Computed values

At the RPBE//rev-vdW-DF2 level, the dissociation of adsorbed H₂ into 2 H adatoms on Ru(0001) at a Cp coverage of 2.5 nm⁻² (in-plane cell area 1.59 nm²) (remark: not checked against measurements; an adsorbed state may be short-lived) shows an energy of reaction with all species adsorbed separately of -0.87 eV.

At the optB88-vdW//r2SCAN+rVV10 level, the reaction O-H* + SiMe3(NHSiMe3) → O-SiMe3* + SiMe3(NH2) (SiMe3(NHSiMe3) = hexamethyldisilazane) on amorphous HfO2 with 6.7 OH per nm² (1.19 nm² cell) (remark: not checked against measurements; one patch of a glass that a learned potential made) shows an E(adsorbed products) − E(separated reactants) of -1.68 eV, a reaction energy from the separated reactants to the separated products of -0.64 eV and a product desorption energy of 1.04 eV.

At the rev-vdW-DF2//r2SCAN+rVV10 level, the reaction C5H7O2* + H2 → Hacac + H* at a full inhibitor layer of acetylacetone (enol) (bound by Hacac + OH* → C5H7O2* + H2O; 2.8 per nm²) on wurtzite CoO(0001) with 5.7 bridging OH per nm² (a model of cobalt's native oxide) (1.40 nm² cell) (remark: r2SCAN+rVV10 missed its lab check on layers' densities and losses; this method nearly closes the oxide's gap) shows an E(adsorbed products) − E(separated reactants) of 0.84 eV, a reaction energy from the separated reactants to the separated products of 1.40 eV, a ΔE, separated reactants → separated products, annealed surface of 1.10 eV and a product desorption energy of 0.56 eV.

According to optB88-vdW//rev-vdW-DF2, cleavage of oxygen from surface-bound MoOCl, with MoCl and O both staying adsorbed, on tetragonal MoSi₂(112) terminated by silicon (remark: this method puts whole depositions too far uphill) has an energy of reaction with all species adsorbed separately of -0.08 eV.

At the r2SCAN+rVV10 level, the reaction O-H* + MoCl5 → O-MoCl4* + HCl at a full inhibitor layer of ethanol (bound by EtOH + OH* → C2H5O* + H2O; 3.4 per nm²), less one molecule per cell, on amorphous SiO₂ surface with an OH density of 4.1 nm⁻² (A = 1.45 nm² per cell) (remark: not checked against measurements; one patch of a glass that a learned potential made; the slab has a lower form) shows a reaction energy from the separated reactants to the separated products of -0.56 eV.

According to rev-vdW-DF2//r2SCAN+rVV10, the reaction Cl* + SiMe3* → SiMe3Cl (ligand's removal by a reducing agent's fragment; following SiMe3Cl → SiMe3* + Cl*; the grafted Si is bonded to one Ir of the surface) on bare Ir(111) (1.02 nm² cell) (remark: not checked against measurements) has a reaction energy to the separated products of 1.10 eV, a surface reaction energy excluding product desorption of 0.54 eV and an E_des of the gaseous product of 0.56 eV.

At the RPBE//rev-vdW-DF2 level, SiH₃SiH₂SiH₂* → SiH₂SiH₂* + SiH₃* on Si-terminated IrSi(011) (b < a < c) (remark: not checked against measurements; an adsorbate has partly split; a pose with a barely broken bond is lower) shows an energy of reaction with all species adsorbed separately of -0.99 eV.

According to optB88-vdW//rev-vdW-DF2, the bond-breaking step HCO* → CH* + O* on carbon-precovered rhodium (111), 4.0 C nm⁻² (in-plane cell area 1.01 nm²) (remark: not checked against measurements) has an energy of reaction with all species adsorbed separately of 0.04 eV.